Simulation summary

sinoite (Si<sub>2</sub>N<sub>2</sub>O), N–B complex (N<sub>O</sub>–B<sub>Si</sub>), charge +1, spin 1/2, about C1 symmetry, nucleus: N with 1 N at 1.53 Å and 3 Si at 1.77 to 1.83 Å, 1.53 Å from the atom with the most spin | DFT-HSE06 | isotropic ¹⁴N hfcc: -2.38 MHz | axial part b of the ¹⁴N hyperfine interaction (A∥ = a<sub>iso</sub> + 2b): 3.74 MHz | ¹⁴N nuclear quadrupole coupling constant: 3.68 MHz | asymmetry parameter η: 0.47 | integrated spin magnetization in the atom's Voronoi volume: 0.048 electrons | PAW-sphere p spin population of the atom: 0.023 electrons
wurtzite GaN (P6<sub>3</sub>mc, no. 186), Mn–Mg complex (Mn<sub>Ga</sub>–Mg<sub>Ga</sub>), charge 0, spin 3/2, about Cs symmetry, nucleus: N with 1 Mn at 1.81 Å, 2 Ga at 1.97 to 1.98 Å and 1 Mg at 2.12 Å, 1.81 Å from the atom with the most spin | DFT-HSE06 | isotropic ¹⁴N hfcc: -4.10 MHz | axial part b of the ¹⁴N hyperfine interaction (A∥ = a<sub>iso</sub> + 2b): -2.26 MHz | ¹⁴N nuclear quadrupole coupling constant: 1.75 MHz | asymmetry parameter η: 0.63 | integrated spin magnetization in the atom's Voronoi volume: -0.106 electrons | s-orbital spin population in the atom's PAW sphere: -0.006 electrons
wurtzite AlN (P63mc), Li on Al's site next to Zn on Al's site, charge -1, spin 1, about Cs symmetry, nucleus: N with 3 Al at 1.83 to 1.85 Å and 1 Li at 1.93 Å, 3.41 Å from the atom with the most spin, mean of 2 alike | DD-PBE0 on HSE06 geometries | isotropic ¹⁴N hfcc: 2.06 MHz | axial part b of the ¹⁴N hyperfine interaction (A∥ = a<sub>iso</sub> + 2b): 1.12 MHz | ¹⁴N nuclear quadrupole coupling constant: -0.53 MHz | integrated spin magnetization in the atom's Voronoi volume: 0.053 electrons
B1 N1 (F-43m, no. 216), S–C complex (S<sub>N</sub>–C<sub>N</sub>), charge +1, spin 1/2, about Cs symmetry, nucleus: N with 4 B at 1.55 to 1.58 Å, 2.56 Å from the atom with the most spin | DD-PBE0 on HSE06 geometries | isotropic ¹⁴N hfcc: 7.49 MHz | axial part b of the ¹⁴N hyperfine interaction (A∥ = a<sub>iso</sub> + 2b): 4.08 MHz | ¹⁴N nuclear quadrupole coupling constant: 0.52 MHz | integrated spin magnetization in the atom's Voronoi volume: 0.063 electrons